First-principles data

HSE06 predicts that K2NaOsO6 (space group Fmm2) has a volume per atom of 15 A^3/atom.

r²SCAN predicts that Pd2MnPb (space group Fm-3m) has a volume per atom of 17 A^3/atom.

r²SCAN predicts that Li2MgTiO4 (space group I4/mmm) has a computed band-gap energy of 1.8 eV.

r²SCAN predicts that CaZnSi (space group P63/mmc) has a magnetic moment per atom of 0.0 μB per atom.